Calculated properties

Crystal; Case; Method; Remark; Standard Gibbs energy change at 25 °C [kJ/mol]
aqueous conversion of [MoO2(C6H5O)(OH)(H2O)2] (distorted octahedral, singlet, ligand bound by 1 phenolic O) to [MoO2(C6H6O)(OH)2] (trigonal bipyramidal, singlet, ligand bound by 1 phenolic OH); "balanced by liquid water; ligand, in any protonation state: phenolate"; r2SCAN-D4/SMD//B3LYP-D4 with no outer waters; not checked against measurements; 11.6
aqueous conversion of [In(H2O)6]³⁺ (octahedral, singlet) to [In(H2O)8]³⁺ (square antiprismatic, singlet); balancing H2O in the liquid state; r2SCAN-D4/SMD//B3LYP-D4 with no outer waters; not checked against measurements; 18.6
aqueous conversion of [CeCl2(H2O)6]²⁺ (square antiprismatic, singlet) to [CeCl2(H2O)5]²⁺ (pentagonal bipyramidal, singlet); balancing H2O in the liquid state; PBE0-D3(BJ)/SMD//B3LYP-D4 with no outer waters; not checked against measurements; 9.0
aqueous conversion of [PbF(H2O)3]⁺ (distorted seesaw, singlet) to [PbF(H2O)4]⁺ (square pyramidal, singlet); balancing H2O in the liquid state; ωB97M-V/SMD//B3LYP-D4 with no outer waters; not checked against measurements; 9.6
aqueous conversion of [Sn(H2O)5]²⁺ (roughly square pyramidal, singlet) to [Sn(H2O)6]²⁺ (pentagonal pyramidal, singlet); balancing H2O in the liquid state; ωB97M-V/SMD//B3LYP-D4 with no outer waters; not checked against measurements; 6.6
aqueous conversion of [Fe(C2O4)(OH)(H2O)3] (octahedral, sextet, ligand bound by 2 carboxyl O) to [Fe(C2O4)(OH)(H2O)2] (trigonal bipyramidal, sextet, ligand bound by 2 carboxyl O); "balanced by liquid water; ligand, in any protonation state: oxalate"; ωB97M-V/SMD//B3LYP-D4 with no outer waters; not checked against measurements; 10.0
aqueous conversion of [In(C2H7NO)2(H2O)2]³⁺ (distorted octahedral, singlet, ligand bound by 2 alcohol OH and 2 amine N, protonated at coordinated alcohol O ×2) to [In(C2H7NO)2(H2O)3]³⁺ (octahedral, singlet, ligand bound by 1 alcohol OH and 2 amine N, protonated at alcohol O and coordinated alcohol O); "balanced by liquid water; ligand, in any protonation state: ethanolamine"; ωB97M-V/SMD//B3LYP-D4 with no outer waters; not checked against measurements; 10.4
change from [CdF2(H2O)4] (distorted octahedron, spin multiplicity 1) to [CdF2(H2O)3] (trigonal bipyramid, spin multiplicity 1) in aqueous medium; balancing H2O in the liquid state; ωB97M-V/SMD//B3LYP-D4 with no outer waters; not checked against measurements; -3.3
aqueous conversion of [Pb(C6H5O7)(H2O)2]⁻ (roughly square pyramidal, singlet, ligand bound by 1 alcohol OH and 2 carboxyl O, protonated at coordinated alcohol O) to [Pb(C6H5O7)]⁻ (trigonal pyramidal, singlet, ligand bound by 1 alcohol OH and 2 carboxyl O, protonated at coordinated alcohol O); "balanced by liquid water; ligand, in any protonation state: citrate"; r2SCAN-D4/SMD//B3LYP-D4 with no outer waters; not checked against measurements; -1.8
aqueous conversion of [VCl(OH)(H2O)4]⁺ (octahedral, triplet) to [VCl(OH)(H2O)3]⁺ (trigonal bipyramidal, triplet); balancing H2O in the liquid state; r2SCAN-D4/SMD//B3LYP-D4 with no outer waters; not checked against measurements; 20.6
aqueous conversion of [Zn(C3H2O4)2(H2O)]²⁻ (trigonal bipyramidal, singlet, ligand bound by 4 carboxyl O) to [Zn(C3H2O4)2(H2O)2]²⁻ (trigonal bipyramidal, singlet, ligand bound by 3 carboxyl O); "balanced by liquid water; ligand, in any protonation state: malonate"; LC-ωPBE-D3(BJ)/SMD//B3LYP-D4 with no outer waters; not checked against measurements; 22.4
aqueous conversion of [Co(C6H4O2)(OH)(H2O)]⁻ (distorted tetrahedral, quartet, ligand bound by 2 phenolic O) to [Co(C6H5O2)(OH)2(H2O)]⁻ (tetrahedral, quartet, ligand bound by 1 phenolic O, protonated at phenolic O); "balanced by liquid water; ligand, in any protonation state: catecholate"; LC-ωPBE-D3(BJ)/SMD//B3LYP-D4 with no outer waters; not checked against measurements; 32.5